compound	symmetry	theory	theoretical bandgap [eV]
tetragonal SrMg2PtGe	I4mm, tetragonal	DFT-PBEsol	0.00